Computed values

crystal; space group; system; theory; total carbon spin population [electrons]; total ruthenium spin population [electrons]; total silicon spin population [electrons]
3C-silicon carbide; #216; ruthenium-on-silicon substitution, 3C polytype, q = +1, S = 1/2, ≈D_2d; HSE06; 0.14; 0.73; 0.14